First-principles data

Task: estimate the r²SCAN result for an O atom (bonded to 2 In and 1 Ga; 3.36 Å from the defect) at an O vacancy holding two H (charge 0; as two H on metals; the missing O was bonded to 1 In and 2 Ga; nearest metals Ga at 1.6 Å, In at 2.2 Å, Ga at 2.5 Å, Zn at 2.9 Å and Ga at 3.6 Å) in a-InGaZnO<sub>4</sub> at a low density of 5.53 g/cm³ (remark: such values missed their lab check; a learned potential made the glass).
Answer: quadrupole coupling C_Q of ¹⁷O 4.73 MHz and field-gradient asymmetry η 0.73

Q: What does RPBE//r²SCAN+rVV10 give for the reaction NH3(g) → N(surface) + 3/2 H2(g) on Mo(110) + 3.6 N/nm² (adsorbed on the bare surface) (0.84 nm² cell) (remark: r2SCAN+rVV10 missed its lab check)?
A: The mean reaction energy (from zero up to this coverage) is -0.68 eV.

Q: What does r²SCAN-D4/SMD//B3LYP-D4 give for the aqueous cleavage of the Ga-O bond of Ga(OH)2(H2O)-OZn(OH)(H2O)2 (a cluster model of an oxide of In, Ga, Zn or Sn, such as IGZO or ITO) by oxalic acid (3 further explicit waters, etchant at 1 mol/L, a path on which the metal first binds the new group) (remark: this method missed its lab check; in ωB97M-V/SMD it lies below a neighboring minimum, so is no barrier from that side; includes the metal's uptake of water; the metal may hold too few waters; forms with a further bridge, which can be much lower, were left out)?
A: The Gibbs energy of the third transition state relative to the separated reactants (H transfer, 25 °C) is -55.9 kJ/mol.

Q: What does vdW-DF2 give for Si2H6 adsorbed on W(110), with half a layer of O in threefold hollows (2×1) (coverage 0.88 per nm², intact) (remark: not checked against measurements; at best metastable, as a reacted form is lower in r2SCAN+rVV10)?
A: The adsorption energy (negative if bound) is -0.37 eV.

Task: estimate the PBEsol ΔSCF on r²SCAN geometries result for an O atom (bonded to 4 Hf at 2.15 to 2.40 Å; 4.3 Å into the monoclinic HfO2(010) from the electrode's outer plane) in a stack of monoclinic HfO2(010) between TiN(001) electrodes with 3.7 more O per nm² (remark: atoms' shifts narrowly missed their lab check; one small model of the interface; the shift's zero is unsure by a few tenths of an eV).
Answer: core-level O 1s binding-energy shift (relative to the mean line 3 to 5.5 Å from the metal in the monoclinic HfO2(010)) 0.24 eV, initial-state part of the O 1s shift (relative to the mean line 3 to 5.5 Å from the metal in the monoclinic HfO2(010)) 0.31 eV and final-state (screening) part of the O 1s shift (relative to the mean line 3 to 5.5 Å from the metal in the monoclinic HfO2(010)) -0.07 eV

Q: What does r²SCAN give for N on C's site next to interstitial F in 4H-SiC (P63mc) (in its lowest form at each charge) (remark: the pair may not be bound; not checked against measurements)?
A: The relaxation volume (charge +2, Fermi level at the valence band top) is 7.4 Å³, the relaxation volume (charge +2, Fermi level at the conduction band bottom) is 8.1 Å³, the slope of the formation energy with tensile biaxial strain in the (001) plane (charge +2, Fermi level at the valence band top) is -91 meV/%, the slope of the formation energy with tensile strain under uniaxial stress along [100] (charge +2, Fermi level at the valence band top, minimum over orientations) is -38 meV/% and the slope of the formation energy with tensile strain under uniaxial stress along [100] (charge +2, Fermi level at the valence band top, maximum over orientations) is -33 meV/%.

Task: estimate the RPBE//rev-vdW-DF2 result for Ru(cyclo[CCHCHCHCHCH])(chd) adsorbed on Ru(0001) precovered with 7.5 CO per nm² (1.59 nm² cell, chd: 1,3-cyclohexadiene) (remark: the same calculation in rev-vdW-DF2 missed its lab check on clean surfaces).
Answer: formation energy (against Ru(s), CH4(g) and H2(g)) 16.55 eV and change in adsorption energy from the clean surface (positive if weaker) 2.30 eV

Q: What does transition-state theory on ωB97M-V//r²SCAN+rVV10 give for the reaction [C5H7O2]* + Hf(NEtMe)4 → NEtMe* + [C5H7O2]Hf(NEtMe)3 (Hf(NEtMe)4 = tetrakis(ethylmethylamido)hafnium) at a full inhibitor layer of acetylacetone (enol) (bound by Hacac + NH2* → C5H7O2* + NH3; 3.4 per nm²) on a-Si<sub>3</sub>N<sub>4</sub> with an areal density of 4.3 per nm² for NH<sub>2</sub> and 4.3 per nm² for NH (1.16 nm² cell, gas at 10 Pa) (remark: not checked against measurements; from a constrained structure, not a true saddle; its edge-sharing tetrahedra may be unusually reactive; one patch of a glass that a learned potential made; other bonds change too; the slab has a lower form; with estimated vibrations)?
A: The Arrhenius activation energy of the reaction from the adsorbed state (250 °C) is 6.11 eV, the log10 of the rate constant of the reaction from the adsorbed state in s⁻¹ (250 °C) is -45.7 and the log10 of the reaction probability per collision (250 °C) is -58.7.

Task: estimate the harmonic transition-state theory on optB88-vdW//rev-vdW-DF2 result for the reaction Co(CO)* → Co* + CO* on Si-terminated CoSi2(111) precovered with 2.7 Co per nm² (1.12 nm² cell) (remark: the same calculation in rev-vdW-DF2 missed its lab check on clean surfaces' barriers; the program warned about an electronic state; only an estimate, as no saddle converged).
Answer: log10 of the backward rate constant in s⁻¹ (300 °C, per site at unit coverages) 1.8

Task: estimate the ωB97M-V/SMD//B3LYP-D4 result for the first intermediate in the aqueous cleavage of the Si-O bond of Si(OH)-O at a bridgehead of the cage Si(OSiH2O)3SiH (a cluster model of SiO2) by acid hydrolysis with H3O⁺ (3 further explicit waters, etchant at 1 mol/L, associative path; at this point: adduct).
Answer: Si-O Wiberg bond order (bond to the leaving group) 0.68, intrinsic atomic orbital charge on the central Si 1.88 e and intrinsic atomic orbital charge on the leaving O -1.01 e

Task: estimate the r²SCAN+rVV10 result for the reaction Co* + CO(g) → Co(CO)(g) at the added Co atom (originally bonded to 3 Co) on Co(0001) slab with an adatom (1.31 nm² cell) (remark: not checked against measurements).
Answer: overall reaction energy per atom removed 2.37 eV

Q: What does HSE06 on r²SCAN geometries give for an In atom (bonded to 6 O; 2.76 Å from the defect) at an O vacancy holding two H (charge 0; as two H on metals; the missing O was bonded to 3 In; nearest metals In at 1.9 Å, In at 2.1 Å, In at 2.1 Å, In at 3.7 Å and In at 3.7 Å) in amorphous In-Ga oxide (In:Ga = 3:1) (remark: such values missed their lab check, which had only other elements; a learned potential made the glass)?
A: The quadrupole coupling C_Q of ¹¹⁵In is -208 MHz.

Task: estimate the LAK on r²SCAN geometries result for an H on metal at an O vacancy holding two H (charge 0) in amorphous indium gallium oxide with an atomic In:Ga ratio of 1:1 (remark: such values missed their lab check, which had only other elements; a learned potential made the glass; some sites include a lasting rearrangement of the glass).
Answer: size of the quadrupole coupling C_Q of ²H (mean over 8 sites) 0.068 MHz, size of the quadrupole coupling C_Q of ²H (lowest of 8 sites) 0.029 MHz, size of the quadrupole coupling C_Q of ²H (highest of 8 sites) 0.090 MHz and scatter (1σ) of the size of the quadrupole coupling C_Q of ²H (over 8 sites) 0.022 MHz

Task: estimate the r²SCAN+rVV10 result for the reaction OH(surface) + 1/2 Cl2(g) → Cl(surface) + 1/2 O2(g) + 1/2 H2(g) on hydroxylated rutile SnO2(110), with 4.7 terminal OH and 4.7 bridging OH per nm², after replacing 7.0 OH per nm² by Cl (1.29 nm² cell) (remark: not checked against measurements; sensitive to the slab's thickness).
Answer: mean reaction energy (from zero up to this coverage) 1.40 eV

Task: estimate the PBEsol on HSE06 geometries result for a pair made of a hydrogen interstitial and a fluorine interstitial (H<sub>i</sub>–F<sub>i</sub>) in α-quartz silica (charge -1, spin 1/2, about C1 symmetry, nucleus: F with 1 Si at 1.70 Å, part of the defect, 2.55 Å from the atom with the most spin) (remark: this charge is never the stable one; in a test radical the isotropic part was over 25% off the all-electron value).
Answer: isotropic ¹⁹F hyperfine coupling a 7.33 MHz and axial ¹⁹F hyperfine coupling b (A∥ = a + 2b) 23.9 MHz

Task: estimate the ωB97M-V/SMD//B3LYP-D4 result for the first transition state in the aqueous cleavage of the Si-C bond of Si(OH)2F-CH2SiH3 (a cluster model of SiC or SiCO) by OH⁻ (3 further explicit waters, etchant at 1 mol/L, associative path; at this point: Si-O forms and 2 H transfers).
Answer: Si-C Wiberg bond order (bond to the leaving group) 0.74, intrinsic atomic orbital charge on the central Si 1.82 e, intrinsic atomic orbital charge on the leaving C -1.12 e and Si-O Wiberg bond order (forming bond) 0.32

Task: estimate the scalar-relativistic CCSD(T) result for the Mg + Zr system (two neutral atoms in free space) (lowest electronic state found, relative to the separate atoms) (remark: not checked against measurements).
Answer: interaction energy (2 Å apart) 3.412 eV, interaction energy (2.2 Å apart) 1.742 eV and interaction energy (2.6 Å apart) 0.361 eV

Task: estimate the r²SCAN+rVV10 result for OH adsorbed on fluorinated monoclinic ZrO2(-111), with 18.0 F per nm² (coverage 0.75 per nm², intact) (remark: the surface is metastable, as it has a lower form).
Answer: net Bader charge on the adsorbate -0.03 e, vacuum level shift on adsorption -0.14 eV and magnitude of the adsorbate's Hirshfeld spin moment 0.85 μB

Task: estimate the r²SCAN+rVV10 result for Gd-substituted wurtzite Al<sub>0.83</sub>Sc<sub>0.17</sub>N (8.33% cation-site substitution) (stress-free, one quasi-random Al36Sc8Gd4N48 cell, uniform polarization reversal through the layered hexagonal structure) (remark: 4f levels left out).
Answer: volume per cation site (at the transition state) 21.98 Å³, c/a ratio (at the transition state) 1.270 and computed band gap (at the transition state) 2.0 eV

Task: estimate the ωB97X-D3(BJ) result for the addition reaction OsO<sub>4</sub> + SiH<sub>4</sub> → OsO<sub>2</sub>(SiH<sub>3</sub>O)(OH) in the gas phase.
Answer: reaction entropy at 298 K and 1 bar -110.8 J/(mol K) and zero-point contribution to the reaction enthalpy 16.6 kJ/mol

Q: What does HSE06 give for a pair made of a hydrogen interstitial and nitrogen on the oxygen site (H<sub>i</sub>–N<sub>O</sub>) in baddeleyite-type hafnium oxide (in its lowest form at each charge) (remark: not checked against measurements)?
A: The transition level above the valence band top at a hydrostatic volume change of -1.5% (+2/0) is 1.577 eV, the transition level above the valence band top at a hydrostatic volume change of +1.5% (+2/0) is 1.612 eV, the transition level above the valence band top at -2% biaxial strain in the (001) plane (+2/0) is 1.701 eV, the transition level above the valence band top at +2% biaxial strain in the (001) plane (+2/0) is 1.560 eV, the transition level above the valence band top at -1% strain under uniaxial stress along [100] (+2/0) is 1.610 eV and the transition level above the valence band top at +1% strain under uniaxial stress along [100] (+2/0) is 1.574 eV.

Task: estimate the PBE0-D3(BJ)/SMD//B3LYP-D4 with no outer waters result for the ligand-exchange equilibrium [Ge(C<sub>6</sub>H<sub>4</sub>O<sub>2</sub>)(OH)<sub>2</sub>(H<sub>2</sub>O)] + C<sub>6</sub>H<sub>6</sub>O<sub>2</sub> ⇌ [Ge(C<sub>6</sub>H<sub>4</sub>O<sub>2</sub>)<sub>2</sub>(H<sub>2</sub>O)<sub>2</sub>] + H<sub>2</sub>O in water (ligand, in any protonation state: catecholate) (remark: not checked against measurements, and ωB97M-V/SMD's mean absolute error on binding constants is 8.1 log units).
Answer: log10 of the equilibrium constant at 25 °C -1.8

Task: estimate the ωB97M-V/SMD//B3LYP-D4 result for the intermediate in the aqueous cleavage of the Si-O bond of SiH-O at a corner of the cage Si4O6, whose other corners bear H (a cluster model of hydrogen silsesquioxane) by HF2⁻ (3 further explicit waters, etchant at 1 mol/L, associative path; at this point: adduct).
Answer: Si-O Wiberg bond order (bond to the leaving group) 0.62, intrinsic atomic orbital charge on the central Si 1.64 e, intrinsic atomic orbital charge on the leaving O -1.00 e and Si-F Wiberg bond order (new bond) 0.45

Task: estimate the PBEsol result for the band of the O-H stretch of weakly hydrogen-bonded OH bonded to two Al (mixed with the O-H stretch of hydrogen-bonded OH bonded to two Al; one mode per cell) at the reacting site after the step O-H* + MoF6 → O-MoF5* + HF on hydroxylated α-Al2O3(0001), with 15.3 bridging OH per nm² (1.4 nm² cell) (remark: not checked against measurements; the product may have lower forms; rough, from few k-points).
Answer: infrared intensity (per cell, summed over both in-plane directions) 6.2 km/mol

Q: What does LDA give for Mg-substituted polar orthorhombic Hf<sub>0.5</sub>Zr<sub>0.5</sub>O<sub>2</sub> with Mg on 3.12% of cation sites and 1.56% of the O sites vacant to compensate it ((001) film at 0% biaxial strain, one quasi-random Zr16Hf15MgO63 cell, uniform polarization reversal through the tetragonal structure) (remark: not checked against measurements)?
A: The switching barrier is 45.9 meV per formula unit, the energy of the reversed state relative to the start, with the dopants left in place is 9.7 meV per formula unit and the spontaneous polarization (half the charge switched along c) is 52.2 μC/cm².

Q: What does LAK on r²SCAN geometries give for 3C-SiC (F-43m) with Bi on 3.12% of the C sites (1.5×10²¹ cm⁻³) (periodic array of neutral dopants, at the undoped r2SCAN lattice, no spin-orbit coupling) (remark: not checked against measurements)?
A: The spectral weight kept by the unfolded band (at the Fermi surface) is 62 %, the share of the band on Bi (at the Fermi surface) is 6.4 % and the share of the band on the replaced atom before doping (at the Fermi surface) is 0.8 %.

Task: estimate the LDA result for lanthanum-doped TiO<sub>2</sub> anatase with interstitial lithium (1 La in place of Ti and 1 Li_int in 8 formula units) (lowest arrangement found, stress-free, space group P1, the ideal anatase cell's axes a ≤ b) (remark: the same calculation in r2SCAN+rVV10 missed its lab check; the cell is polar, so this may be a frozen ferroelectric's response).
Answer: soft-mode frequency along a 232 cm-1, soft-mode frequency along b 209 cm-1, soft-mode frequency along c 274 cm-1, soft-mode share of the ionic permittivity along a 0.15, soft-mode share of the ionic permittivity along b 0.25 and soft-mode share of the ionic permittivity along c 0.11

Q: What does ωB97M-V//ωB97X-D3(BJ) give for the gas-phase dissociative ionization e⁻ + SiH(NMe2)2 → SiH(NMe2) + NMe2⁺ + 2 e⁻ (remark: not checked against measurements; a ground state's spin is unsure; the ion is taken intact, though it has a lower isomer)?
A: The thermochemical threshold energy at 0 K is 10.89 eV.

Q: What does RPBE ΔSCF on r²SCAN+rVV10 geometries give for a Cl atom (bonded to Ti of the surface; one of 2 alike) of reacted Cl2 (split into 2 × Cl (on Ti)) on bare, unpassivated (100) TiN (coverage 0.86 per nm²) (remark: not checked against measurements; other products may be lower)?
A: The core-level Cl 2p3/2 binding-energy shift (relative to Cl bonded to Cl in gaseous Cl2, after adding the adsorbate-free surface's work function) is -7.22 eV.

Q: What does B3LYP-D4/C-PCM give for the aqueous cleavage of the Ti-N bond of Ti(OH)3-NH2 (a cluster model of the oxidised surface of a nitride of Ti) by F⁻ (3 further explicit waters, etchant at 1 mol/L, a path on which the metal first binds the new group) (remark: this method missed its lab check; the metal has fewer neighbors than in many solids, so may react far more easily than its film; the metal may hold too few waters; ωB97M-V's barriers on metals are below measured ones)?
A: The Gibbs energy rise at 25 °C (between the two points that set ωB97M-V's barrier) is 22.4 kJ/mol.

Task: estimate the PBE0-D3(BJ)/SMD//B3LYP-D4 result for aqueous-phase Si–H scission by NH<sub>2</sub>O⁻ in the Si(SiH<sub>3</sub>)<sub>3</sub>-H cluster model of Si (3 further explicit waters, etchant at 1 mol/L, associative path) (remark: this method missed its lab check; the change with temperature is unreliable).
Answer: log10 of the Eyring rate per bond in s⁻¹ (80 °C, 1 mol/L of etchant) -0.3

Q: What does r²SCAN give for the 14 O atoms (those within 4 Å of the defect) at an O vacancy (charge +2; the missing O was bonded to 2 Ga and 2 Zn; nearest metals Ga at 2.2 Å, Ga at 2.4 Å, Zn at 2.5 Å, Zn at 2.7 Å and Ga at 3.0 Å) in amorphous gallium zinc oxide with an atomic Ga:Zn ratio of 5:1 (remark: not checked against measurements; a learned potential made the glass; includes a lasting rearrangement of the glass; without the cell's charged background, about 0.2 eV higher per unit of positive charge)?
A: The mean initial-state O 1s binding-energy shift (relative to the same atoms without the defect) is 0.39 eV.